Computed values

At the GGA-PBEsol level, Sc3Ga2N5 [I-4m2] (-3.6% biaxial strain in the (001) plane) shows a harmonic mean of the directional hole effective masses of 0.882 m₀, a strain energy per atom of 21.09 meV/atom and an average in-plane normal stress (+ tensile, − compressive) of -7.483 GPa.

At the PBEsol+DMFT level, FeAuBi4 [P2/m] (on the lattice of FeAuSb4) shows a calculated band gap Eg of 0.00 eV.

According to HSE03+SOC, MgZr3Ir2NiIn2 [Amm2] has a DOS within ~0.2 eV of EF of 0.480 states/eV per atom.

According to rMS-RPBEl, C4H5N3O2 [P1] (+1.5% uniaxial strain along [100]) has a calculated lowest direct band-gap energy E_dir of 2.540 eV.